Calculated properties

orthorhombic AgTeCl3F3 in Fmm2
functional: hybrid DFT (HSE06)
remark: doubtful: it includes the strain energy of another functional's geometry
energy of mixing from AgTeF6 and AgTeCl6 in the Fm-3m structure: -6.532 meV/atom